r2SCAN+rVV10 gives the etch step (*O)2(*S)SiF + HF(g) → (*O)(*S)SiF2 + *OH (HF breaking the Si-O back bond; S in place of one of the site's O neighbours) on OH-terminated α-cristobalite SiO2(101) (4.9 single silanols/nm²) (simulation cell with a 1.63 nm² cross-section parallel to the surface) a ΔZPE of activation from the adsorbed state of -0.08 eV, a ZPE correction to E_TS (referenced to separated reactants) of 0.00 eV, a ZPVE correction to the adsorption energy before reaction of 0.08 eV and a ZPE correction to the reaction energy (separated reactants → product) of 0.09 eV.
r2SCAN+rVV10 predicts that the reaction Si2H5* → SiH* + SiH4(g) (elimination from an adsorbed fragment; the group's SiH3 leaves with one of its own H atoms) at the two atoms of one dimer (Si-Si2H5 and Si-H) on 2×1-reconstructed Si(001), otherwise H-terminated (cell cross-section 2.36 nm² parallel to the surface) has a ZPE contribution to the activation energy of -0.04 eV and a zero-point vibrational contribution to the energy of reaction to the separated products of -0.07 eV.